Calculated properties

ωB97M-V//PBE0-D3(BJ) run on the gas-phase reaction InBr3 → InBr2 + Br (remark: not checked against measurements) finished: bond-breaking enthalpy at 298 K = 300.7 kJ/mol, ΔGr at 298 K and 1 bar = 258 kJ/mol, ΔGr at 500 K and 1 bar = 228 kJ/mol, ΔGr at 700 K and 1 bar = 197 kJ/mol
ωB97M-V//PBE0-D3(BJ) run on the gas-phase reaction Li(acnac) → Li + acnac, acnac: 4-methylamino-3-penten-2-onato (remark: not checked against measurements) finished: bond-breaking enthalpy at 298 K = 437.8 kJ/mol, ΔGr at 298 K and 1 bar = 396 kJ/mol, ΔGr at 500 K and 1 bar = 368 kJ/mol, ΔGr at 700 K and 1 bar = 341 kJ/mol
PBE0-D3(BJ) run on gas-phase reaction Hf(MeCp)Br3 → Hf(MeCp)Br2 + Br (remark: not checked against measurements) finished: bond-breaking enthalpy at 298 K = 415.9 kJ/mol, ΔS_rxn at 298 K and 1 bar = 146 J/(mol K)
ωB97M(2)//PBE0-D3(BJ) run on gas-phase reaction W(C2H4)(CO)5 → W(C2H4)(CO)4 + CO (remark: this method missed its lab check) finished: bond-breaking enthalpy at 298 K = 164.2 kJ/mol
PBE0-D3(BJ) run on gas-phase reaction Li(OH) → Li + OH (remark: not checked against measurements) finished: bond-breaking enthalpy at 298 K = 403.4 kJ/mol, ΔS_rxn at 298 K and 1 bar = 112 J/(mol K)
ωB97M-V//PBE0-D3(BJ) run on gas-phase reaction Mo(C2Me2)(CO)5 → Mo(C2Me2)(CO)4 + CO, C2Me2: 2-butyne (remark: this method missed its lab check) finished: bond-breaking enthalpy at 298 K = 83.2 kJ/mol, ΔGr at 298 K and 1 bar = 39 kJ/mol, ΔGr at 500 K and 1 bar = 9 kJ/mol, ΔGr at 700 K and 1 bar = -20 kJ/mol
r2SCAN-D4//PBE0-D3(BJ) run on gas-phase reaction SeF → Se + F finished: bond-breaking enthalpy at 298 K = 338.4 kJ/mol
ωB97M-V//PBE0-D3(BJ) run on gas-phase reaction TiF4(OH2) → TiF4 + H2O (remark: not checked against measurements) finished: bond-breaking enthalpy at 298 K = 47.3 kJ/mol, ΔGr at 298 K and 1 bar = 12 kJ/mol, ΔGr at 500 K and 1 bar = -12 kJ/mol, ΔGr at 700 K and 1 bar = -35 kJ/mol
PBE0-D3(BJ) run on gas-phase reaction InMe3(NH3) → InMe3 + NH3 (remark: this method missed its lab check) finished: bond-breaking enthalpy at 298 K = 59.5 kJ/mol, ΔS_rxn at 298 K and 1 bar = 129 J/(mol K)
r2SCAN-D4//PBE0-D3(BJ) run on the gas-phase reaction AlCl2(NHMe) → AlCl2 + NHMe (remark: not checked against measurements) finished: bond-breaking enthalpy at 298 K = 387.2 kJ/mol
PBE0-D3(BJ) run on gas-phase reaction AlMe2(SiH3) → AlMe(SiH3) + Me (remark: not checked against measurements) finished: bond-breaking enthalpy at 298 K = 324.0 kJ/mol, ΔS_rxn at 298 K and 1 bar = 148 J/(mol K)
PBE0-D3(BJ) run on gas-phase reaction GePh4 → GePh3 + Ph (remark: not checked against measurements) finished: bond-breaking enthalpy at 298 K = 363.3 kJ/mol, ΔS_rxn at 298 K and 1 bar = 201 J/(mol K)
PBE0-D3(BJ) run on the gas-phase reaction Si(OMe)3(dmp) → Si(OMe)3 + dmp, dmp: 3-dimethylaminopropyl (remark: not checked against measurements) finished: bond-breaking enthalpy at 298 K = 376.3 kJ/mol, ΔS_rxn at 298 K and 1 bar = 223 J/(mol K)
r2SCAN-D4//PBE0-D3(BJ) run on gas-phase reaction LaCp2(nPr) → LaCp2 + nPr (remark: not checked against measurements) finished: bond-breaking enthalpy at 298 K = 236.1 kJ/mol
ωB97M-V//PBE0-D3(BJ) run on the gas-phase reaction Pb(OtBu)4 → Pb(OtBu)3 + OtBu (remark: not checked against measurements) finished: bond-breaking enthalpy at 298 K = 211.7 kJ/mol, ΔGr at 298 K and 1 bar = 149 kJ/mol, ΔGr at 500 K and 1 bar = 104 kJ/mol, ΔGr at 700 K and 1 bar = 58 kJ/mol
ωB97M(2)//PBE0-D3(BJ) run on the gas-phase reaction InMeF2 → InF2 + Me (remark: not checked against measurements) finished: bond-breaking enthalpy at 298 K = 270.3 kJ/mol
PBE0-D3(BJ) run on the gas-phase reaction Cu(acac)(C2H4) → Cu(acac) + C2H4, acac: acetylacetonato (remark: this method missed its lab check) finished: bond-breaking enthalpy at 298 K = 162.0 kJ/mol, ΔS_rxn at 298 K and 1 bar = 162 J/(mol K)
r2SCAN-D4//PBE0-D3(BJ) run on gas-phase reaction Os(CO)4 → Os(CO)3 + CO (remark: this method missed its lab check) finished: bond-breaking enthalpy at 298 K = 209.0 kJ/mol
PBE0-D3(BJ) run on gas-phase reaction TeCl(SH) → TeCl + SH (remark: not checked against measurements; spin-orbit coupling is treated only roughly) finished: bond-breaking enthalpy at 298 K = 225.3 kJ/mol, ΔS_rxn at 298 K and 1 bar = 127 J/(mol K)
ωB97M-V//PBE0-D3(BJ) run on gas-phase reaction SnCl2(C2H4) → SnCl2 + C2H4 (remark: not checked against measurements; a ligand is only loosely held) finished: bond-breaking enthalpy at 298 K = 31.7 kJ/mol, ΔGr at 298 K and 1 bar = -5 kJ/mol, ΔGr at 500 K and 1 bar = -33 kJ/mol, ΔGr at 700 K and 1 bar = -59 kJ/mol
ωB97M-V//PBE0-D3(BJ) run on the gas-phase reaction Y(OtBu)3 → Y(OtBu)2 + OtBu (remark: not checked against measurements) finished: bond-breaking enthalpy at 298 K = 470.5 kJ/mol, ΔGr at 298 K and 1 bar = 422 kJ/mol, ΔGr at 500 K and 1 bar = 385 kJ/mol, ΔGr at 700 K and 1 bar = 348 kJ/mol
ωB97M-V//PBE0-D3(BJ) run on gas-phase reaction Hf(NMe2)4(PH3) → Hf(NMe2)4 + PH3 (remark: not checked against measurements) finished: bond-breaking enthalpy at 298 K = 15.6 kJ/mol, ΔGr at 298 K and 1 bar = -30 kJ/mol, ΔGr at 500 K and 1 bar = -62 kJ/mol, ΔGr at 700 K and 1 bar = -92 kJ/mol
PBE0-D3(BJ) run on the gas-phase reaction SiH3(iBu) → SiH3 + iBu finished: bond-breaking enthalpy at 298 K = 341.1 kJ/mol, ΔS_rxn at 298 K and 1 bar = 172 J/(mol K)
PBE0-D3(BJ) run on gas-phase reaction LaCp2Br → LaCp2 + Br (remark: not checked against measurements) finished: bond-breaking enthalpy at 298 K = 457.2 kJ/mol, ΔS_rxn at 298 K and 1 bar = 107 J/(mol K)